DFT results

Within HSE12s, La4Te3 (R-3m) is found to have a calculated band gap of 0.00 eV.